DFT results

Formula & Space group & Case & Theory & Remark & Result \\
\hline
amorphous In-Ga-Zn oxide (In:Ga:Zn = 2:1:3) & - & In atom (bonded to 6 O at 2.11 to 2.52 Å), defect-free, quenched sample 1 & HSE06 on r2SCAN geometries & such values missed their lab check, which had only other elements; a learned potential made the glass; the sign means little, as η is near 1 & C_Q(¹¹⁵In) -194 MHz \\
Zr2Si & I4/mcm & C interstitial & LAK + defect scattering theory & not checked against measurements & direction-averaged residual resistivity per atomic percent in the dilute limit 46.6 μΩ cm per at.% \\
atomic H on CH3C-precovered Rh(111) (6.0 CH3C/nm²) & - & 1.01 nm² cell & RPBE//rev-vdW-DF2 & the same calculation in rev-vdW-DF2 missed its lab check on clean surfaces & formation energy relative to H2(g) -0.34 eV; adsorption energy penalty vs. the clean surface (positive = weaker binding) 0.04 eV \\
wet-etch step in which HCl in water breaks the Si-O bond of the SiO2 cluster model Si(OSiH3)3-OH & - & 3 further explicit waters, etchant at 1 mol/L, its parts already together, direct path with no adduct & ωB97M-V/SMD//B3LYP-D4 & this method missed its lab check & ΔG‡(25 °C, largest rise from reactants or any earlier minimum) 77.1 kJ/mol; decadic logarithm of the Eyring–Polanyi rate per bond in s⁻¹ at 25 °C with the pre-formed etchant complex at 1 mol dm⁻³ -0.7 \\
Mg3Pt2Al & Fd-3m & r2SCAN structure & DFT (r2SCAN) & - & ballistic conductance per unit area across the (001) plane 0.404 ×10¹⁵ S/m²; ballistic conductance per unit area across the (110) plane 0.422 ×10¹⁵ S/m²; ballistic conductance per unit area across the (111) plane 0.409 ×10¹⁵ S/m² \\
hydroxylated α-cristobalite SiO2(101) with 4.9 single silanols per nm² & - & reaction O-GaMe2* + O3 → O-GaMe(CH2-OOOH)* (oxidant's insertion; following O-H* + GaMe3 → O-GaMe2* + CH4; the grafted Ga is bonded to one O and one OH of the surface), 1.63 nm² cell & transition-state theory on r2SCAN+rVV10 & not checked against measurements; an electron probably moves on adsorption; one determinant describes ozone poorly; the surface has already gained unpaired spins & log10 k_ads→TS (k in s⁻¹) at 100 °C 2.5; log10 k_ads→TS (k in s⁻¹) at 200 °C 4.5; log10 k_ads→TS (k in s⁻¹) at 300 °C 5.8; log10 k_ads→TS (k in s⁻¹) at 400 °C 6.7 \\
Ru(0001), with a full layer of H in fcc hollows & - & C atom (bonded to 3 H and N; one of 8 alike) of intact adsorbed Zr(NMe2)4, coverage 0.99 per nm² & r2SCAN on r2SCAN+rVV10 geometries & partly dissociated, with a bond stretched by over 18%; a bond of the surface opens & Q_Bader of C (ground state) 0.40 e; QTAIM charge of C in the presence of the core hole, including the hole's charge -0.75 e; adsorbate Bader electron gain in the core-hole state (overstates charge transfer) 0.47; full span of initial-state C 1s XPS shifts within the set of like atoms (highest − lowest) 0.44 eV \\
hafnon (HfSiO4) & - & F–vacancy defect pair (F_O–Vac_Hf), in its lowest form at each charge & hybrid DFT (HSE06) & not checked against measurements & ε(-1/-3) − E_VBM at ΔV/V = -1.5% (hydrostatic) 1.986 eV; ε(-1/-3) − E_VBM at ΔV/V = +1.5% (hydrostatic) 1.879 eV; thermodynamic transition level ε(-1/-3) relative to the valence band maximum under -2% biaxial strain in the (001) plane 2.028 eV; thermodynamic transition level ε(-1/-3) relative to the valence band maximum under +2% biaxial strain in the (001) plane 1.862 eV; Fermi level above EV at which the stable charge state changes between -1 and -3, for the lowest-energy defect orientation at -1% strain under uniaxial stress along [100] 1.977 eV; Fermi level above EV at which the stable charge state changes between -1 and -3, for the lowest-energy defect orientation at +1% strain under uniaxial stress along [100] 1.936 eV \\
OH-terminated amorphous Al2O3 (7.2 OH nm⁻²) & - & H2O adsorbed on a full inhibitor layer of butylphosphonic acid (bound by BuPO3H2 + OH* → PC4H10O3* + H2O; 5.4 per nm²), 1.11 nm² cell, gas at 10 Pa & transition-state theory on HSE06-D3(BJ)//r2SCAN+rVV10 & r2SCAN+rVV10 missed its lab check on layers' densities and losses; one patch of a glass that a learned potential made; the reference surface relaxed to a lower form; the slab has a lower form & log10 of the equilibrium fractional coverage of the molecular (non-dissociated) precursor state at 250 °C, ignoring its reactions -8.3 \\
AlCl3 adsorbed on bare bixbyite In2O3(111) & - & coverage 0.56 per nm², intact & ωB97M-V//r2SCAN+rVV10 & not checked against measurements & E_ads (vs. ½ Al2Cl6) -2.76 eV \\
decomposition of *I2 to 2 *I over tetragonal WSi2(112) with silicon termination & - & - & harmonic transition-state theory on optB88-vdW//rev-vdW-DF2 & the same calculation in rev-vdW-DF2 missed its lab check on barriers; the saddle is mainly another motion than the bond's breaking & log10(kf/s⁻¹) at 200 °C 11.9; log10(kf/s⁻¹) at 300 °C 12.0; log10(kf/s⁻¹) at 400 °C 12.0; 300 °C reverse rate constant per site at unit coverages, log10(k/s⁻¹) -5.8; log10 of the reactive sticking coefficient at 300 °C 0.0 \\
monoclinic (P21/c) HfO2 with Al on 6.25% of the cation sites and compensating vacancies on 1.56% of the O sites & - & clamped to the polar phase's (001) plane at +2% biaxial strain, in its own lowest orientation, one quasi-random Hf30Al2O63 cell & DFT-PBEsol & not checked against measurements & smallest pseudocubic lattice constant 5.098 Å; intermediate pseudocubic lattice parameter 5.101 Å; maximum pseudocubic lattice parameter 5.323 Å \\
monoclinic HfO2 & P21/c & vacant Hf site, charge -1, spin 1/2, about C1 symmetry, nucleus: O with 1 O at 1.32 Å and 1 Hf at 2.73 Å, part of the defect and with the most spin & DD-PBE0 on HSE06 geometries & the state is in doubt & isotropic ¹⁷O HFCC -48.4 MHz; oxygen-17 anisotropic hyperfine constant b, defined by A∥ = a + 2b -109 MHz; e²qQ/h for ¹⁷O 18.0 MHz; N↑ − N↓ in the atom's Voronoi cell 0.638 electrons \\
substitutional Ti on the N site (Ti_N) in freestanding monolayer h-BN & - & - & hybrid DFT (HSE06) & the same atoms are lower as another defect; such sites, shapes and spins missed their lab check & nearest-neighbor Ti–B distance in charge state 0 2.15 Å; Bader charge on Ti (q = 0) 0.87 e; total spin moment, charge state -1 0.0 Bohr magnetons; nearest-neighbor Ti–B distance in charge state -1 2.14 Å; Bader charge on Ti (q = -1) 0.60 e \\
polar Pca2₁ Hf0.5Zr0.5O2 containing Cd on 6.25% of cation sites together with compensating O-site vacancies on 3.12% of O sites & - & stress-free, one quasi-random Hf15Zr15Cd2O62 cell, uniform polarization reversal through the tetragonal structure & HSE06 on r2SCAN+rVV10 geometries & not checked against measurements & energy barrier for polarization reversal 43.7 meV per formula unit \\
hydroxylated anatase TiO2(001) bearing 4.7 terminal OH groups per nm² & - & etch step *Ti + *OH + HF(g) + NH3(g) → *Ti-F + H2O(g) + NH3(g) (HF turning OH into H2O, with NH3 as the proton's relay), 1.28 nm² cell & r2SCAN+rVV10 & - & ZPE(separated products) − ZPE(separated reactants) 0.01 eV \\
bare molybdenum(110) & - & reaction [C6H5N]H* + GaCl3 → [C6H5N]GaCl2* + HCl at a full inhibitor layer of aniline (bound by aniline → C6H6N* + ½ H2; 2.6 per nm²), 1.54 nm² cell, gas at 10 Pa & transition-state theory on rev-vdW-DF2//r2SCAN+rVV10 & not checked against measurements; from a constrained structure, not a true saddle; the true top may be higher; with estimated vibrations & kB T² d ln k/dT for the reaction from the adsorbed state at 250 °C 1.98 eV; log10 of the forward rate constant from the adsorbed state (s⁻¹) at 250 °C -5.9; log10 of the reactive sticking probability at 250 °C -11.3 \\
amorphous phase of In-Ga-Zn-O with 2:1:1 cation stoichiometry & - & metal with a share of the trapped electrons at an O vacancy (charge 0) & LAK on r2SCAN geometries & such values missed their lab check, which had only other elements; a learned potential made the glass; some sites may ionize in a larger cell; some sites include a lasting rearrangement of the glass & mean absolute ¹¹⁵In NQCC (C_Q) for the 8 sites with 5 O in the first coordination shell 223 MHz \\
a free-standing (110) film of 4 cation layers cut from rutile (P42/mnm) SnO2 & - & 2×1 cell, with 2 × (O replaced by NH) on each face per 43 Å² cell & r2SCAN+rVV10 & not checked against measurements & cation interlayer relaxation Δd_1,2 vs. bulk (counted from the surface inward, top and bottom averaged) 0.6 %; cation interlayer relaxation Δd_2,3 vs. bulk (counted from the surface inward, top and bottom averaged) 0.0 % \\
gaseous InMe(SiH3) & - & name: methyl(silyl)indium & ωB97M-V//ωB97X-D3(BJ) & - & rms radius of the anion orbital holding the extra electron after geometry relaxation 2.3 Å \\
sinoite (Si2N2O) & - & substitutional Cu on the Si site, charge +1, spin 2, about C1 symmetry, nucleus: Si with 1 O at 1.61 Å and 3 N at 1.70 to 1.76 Å, 3.0 Å from the atom with the most spin & PBEsol on HSE06 geometries & the isotropic part lacks core polarization & ²⁹Si Fermi contact term 5.65 MHz; ²⁹Si anisotropic hyperfine parameter b (with A∥ = a + 2b) 0.23 MHz \\
wurtzite AlN & P63mc & vacant Al site, in its lowest form at each charge & DFT (r2SCAN) & not checked against measurements & relaxation volume in charge state -3 with the Fermi level at the valence band maximum 6.6 Å3; relaxation volume of the defect with charge -3, electron chemical potential at the CBM -13.6 Å3; strain derivative of the defect formation energy, dE_f/dε, for biaxial tension in the (001) plane, q = -3, EF at the VBM -515 meV/%; dE_f/dε (uniaxial stress ∥ [100], tensile ε > 0, q = -3, EF = E_VBM) -184 meV/% \\
polar Pca2₁ HfO2 containing La on 18.8% of cation sites together with compensating O-site vacancies on 4.69% of O sites & - & stress-free, one quasi-random Hf26La6O61 cell & r2SCAN+rVV10 & not checked against measurements; the polar phase is strongly distorted & isotropic aggregate bulk modulus, (KV + KR)/2 191 GPa; isotropic aggregate shear modulus, (GV + GR)/2 84 GPa \\
the Σ19 (532)[-111] symmetric tilt grain boundary in rock-salt TiN & - & - & DFT (r2SCAN) & not checked against measurements & W_sep referenced to bulk-cut surfaces after relaxation 3.31 J/m2; single-crystal cleavage work parallel to the boundary planes 5.90 J/m2 \\